Task: estimate the r2SCAN+rVV10 result for rhombohedral Ga₂PtCoTe₆ (#146).
Answer: formation energy per atom -0.2 eV/atom